First-principles data

r2SCAN run on IrNi₅Pd₂Si₈ [Cm] finished: ΔEf = -0.51 eV atom⁻¹
RPBE run on Zn3Sb2P4 [P-43m] finished: ΔEf = 0.16 eV atom⁻¹
LDA run on GaIn₂PAs₂ [Imm2] (remark: doubtful: it includes the strain energy of another functional's geometry) finished: ΔEf = -0.21 eV atom⁻¹
PBE run on Pb₃C₂Sn [C222₁] finished: ΔEf = 1.17 eV atom⁻¹
LDA run on MoSnZr₂Te₈ [P2/m] (remark: not the ground state; doubtful: it includes the strain energy of another functional's geometry) finished: ΔEf = -0.41 eV atom⁻¹
LDA run on ordered In₀.₄Ga₀.₄Al₀.₂As [Cm] finished: ΔEf = -0.29 eV atom⁻¹
r2SCAN run on In6Te3Se2S, sheet finished: ΔEf = -0.56 eV atom⁻¹
PBE run on Nb3CN2 [P6322] finished: ΔEf = -0.96 eV atom⁻¹
LDA run on ordered Pt₃Li₃ZnSn₀.₅Ge₀.₅ [Fmm2] finished: ΔEf = -0.49 eV atom⁻¹
PBEsol run on Ag2ClBr [R-3m] finished: ΔEf = -0.40 eV atom⁻¹
SevenNet-0 (machine-learned potential) run on InGaO3 [Cm] finished: ΔEf = -1.66 eV atom⁻¹
PBEsol run on MgZnO2 [Pmn21] finished: ΔEf = -2.10 eV atom⁻¹
MACE-MPA-0+D3(BJ) (machine-learned potential) run on YAl3N4 [I4/mmm] finished: ΔEf = -1.20 eV atom⁻¹
MACE-MPA-0 (machine-learned potential) run on Ta₃HfSe₈ [Pmmm] finished: ΔEf = -0.72 eV atom⁻¹
PBEsol run on VHfTa₂Ti₄Si₈ [Cmmm] finished: ΔEf = -0.48 eV atom⁻¹
PBE run on Cd5S2SeTe2 [R3m] (remark: doubtful: it includes the strain energy of another functional's geometry) finished: ΔEf = -0.59 eV atom⁻¹
PBEsol run on MgZn3O4 [Pm-3m] finished: ΔEf = -1.75 eV atom⁻¹
PBEsol run on CoFeB₂ [Pmc2₁] finished: ΔEf = -0.45 eV atom⁻¹
PBEsol+D3(BJ) run on BaCsI₃ [Pnma] (remark: doubtful: it includes the strain energy of another functional's geometry) finished: ΔEf = -2.07 eV atom⁻¹
LDA run on GeSi2C2Sn [P3m1] (remark: doubtful: it includes the strain energy of another functional's geometry) finished: ΔEf = 0.48 eV atom⁻¹
PET-MAD-S 1.6 (machine-learned potential) run on Pb₃SeTe₂ [P3̄m1] finished: ΔEf = -0.57 eV atom⁻¹
SevenNet-0 (machine-learned potential) run on scandium orthotantalate [I4̄m2] finished: ΔEf = -3.22 eV atom⁻¹
r²SCAN+rVV10 run on GeBi₂S₂Te₂ [R3m], isolated sheet, layer number N = 1 (remark: doubtful: it includes the strain energy of another functional's geometry) finished: ΔEf = -0.15 eV atom⁻¹
LDA run on calcite calcium carbonate [R3̄c] (remark: doubtful: it includes the strain energy of another functional's geometry) finished: ΔEf = -2.56 eV atom⁻¹ [experiment: formation enthalpy = -1207.6 kJ/mol (298 K)]
rSCAN run on VTaB₄ [Immm] finished: ΔEf = -0.72 eV atom⁻¹
LDA run on NiTiGe₂ [Pmn2₁] (remark: doubtful: it includes the strain energy of another functional's geometry) finished: ΔEf = -0.40 eV atom⁻¹
LDA run on Sc₂YN₃ [P3̄m1] finished: ΔEf = -2.20 eV atom⁻¹
PBE+D3(BJ) run on Ga5P2As3 [R3m] (remark: doubtful: it includes the strain energy of another functional's geometry) finished: ΔEf = -0.34 eV atom⁻¹
SevenNet-0+D3(BJ) (machine-learned potential) run on NbY₂LaO₇ [Cmcm] finished: ΔEf = -3.40 eV atom⁻¹
r2SCAN run on Pt₄NiY [Cmmm] (remark: doubtful: it includes the strain energy of another functional's geometry) finished: ΔEf = -0.73 eV atom⁻¹
PET-OMat-S (machine-learned potential) run on Zr₄CN₃ [Pm3̄m] finished: ΔEf = -1.62 eV atom⁻¹
PBEsol run on TlSbPBr [R3m] finished: ΔEf = -0.29 eV atom⁻¹